First-principles data

r²SCAN run on orthorhombic Mg2BiPO6 (space group Cmcm, orthorhombic), S_O defect (4-fold site), substitution level 1/24 finished: ΔE_sub = 3.8 eV
HSE12s run on trigonal Nb10Ge7 (space group P-31m, trigonal), (10-10) slab, 13.4 Å thick layer finished: density of states within about 0.2 eV of the Fermi energy = 0.500 states/eV per atom
DD-r²SCANH run on orthorhombic Mg2GeO4 (space group Fddd, orthorhombic) finished: computed widest gap in the density of states around EF = 6.831 eV, computed ε(lowest unoccupied) − ε(highest occupied) = 6.831 eV; vs measured: Mg2GeO4 (spinel, Fd-3m): optical gap 5.1 eV (film, spectroscopic ellipsometry)
GGA-PBEsol run on rhombohedral Pd3Te4 (space group R-3m, rhombohedral), (10-11) slab, 10.5 Å thick layer finished: work function Φ = 4.9 eV
DFT-LDA run on cubic ScFeZn4 (space group F-43m, cubic) finished: density of states within about 0.4 eV of the Fermi energy = 0.639 states/eV per atom, spin polarisation near the Fermi level = -81.89 %, maximum atom-resolved spin moment = 1.450 μ_B
GGA-PBEsol run on orthorhombic BiAlO3 (space group Pcca, orthorhombic), (001) slab, 4.9 Å thick layer finished: EA = 2.7 eV
r²SCAN run on tetragonal Y2BiO2 (space group I4/mmm, tetragonal), Ge_Bi defect, substitution level 1/5 finished: ΔE_sub = 1.2 eV
BLYP run on tetragonal MgMnPt2 (space group P4/mmm, tetragonal), Mo_Mn defect, substitution level 1/8 (remark: not the ground state) finished: density of states within about 0.4 eV of the Fermi energy = 0.496 states/eV per atom, spin polarisation near the Fermi level = -3.17 %, M_tot per cell = 32.21 μ_B, maximum atom-resolved spin moment = 3.813 μ_B